Computed values

amorphous InGaZnO4 after uptake of one water molecule (molecular, or dissociative to give two OH), at a site beside a void where it rests at charge 0 as two hydroxyls, with O bonded to Zn at 2.01 Å, Zn at 2.06 Å, In at 2.20 Å, and O bonded to Ga at 2.02 Å, In at 2.12 Å, Fermi level at the conduction band minimum, against water vapour; HSE06 (relaxed in HSE06) (remark: a learned potential made the glass; not checked against measurements, and a related check on crystals missed; without dispersion; one site in one model); formation energy of the defect in the 0 charge state -0.83 eV
quartz (SiO2) (P3221), C_{O}-N_{O}, net charge +1 e; r2SCAN; q_Bader(Si) for one atom 1.9 Å from the defect center 3.10 e; q_Bader(Si) for one atom 2.0 Å from the defect center 3.13 e; q_Bader(Si) for one atom 2.6 Å from the defect center 3.18 e; q_Bader(O) for one atom 2.6 Å from the defect center -1.60 e; mean QTAIM charge q(O) of 3 atoms 2.8 Å from the centre of the defect -1.60 e; q_Bader(Si) for one atom 3.0 Å from the defect center 3.18 e